First-principles data

Compound; Symmetry; Method; Volume [Å³/atom]
BiSbTe3; R3m; optB86b-vdW; 33.7
CuNiPdO4; Imma; r²SCAN+U; 10.7